Simulation summary

alpha-cristobalite SiO2 (101) surface bearing 4.9 F per square nanometre, ligand transfer F* + SiCl4 → Cl* + SiFCl3, which hands Cl to a top Si atom (originally bonded to 3 O and 1 F), periodic surface cell, 1.63 nm² in area by transition-state theory on ωB97M-V//r²SCAN+rVV10 (remark: r2SCAN+rVV10 missed its lab check on barriers) -> log10(rate/s⁻¹) per free site, from the gas at 1 Torr and 150 °C -20.6, log10(rate/s⁻¹) per free site, from the gas at 1 Torr and 250 °C -16.5, log10(rate/s⁻¹) per free site, from the gas at 1 Torr and 350 °C -13.7, log10(k/s⁻¹) from the adsorbed state at 150 °C -13.7, log10(k/s⁻¹) from the adsorbed state at 250 °C -8.9, log10(k/s⁻¹) from the adsorbed state at 350 °C -5.6